Q: What does PBEsol give for GaSb (I-4m2)?
A: The average DOS within approximately ±0.2 eV of the Fermi level is 0.385 states/eV per atom and the Fermi-surface average of vF is 12.18 10⁵ m/s.

Q: What does r2SCAN+SOC give for a (11-20) film of NbN (about 8 Å thick, with Zr for the outermost Nb)?
A: The average DOS within approximately ±0.2 eV of the Fermi level is 0.622 states/eV per atom.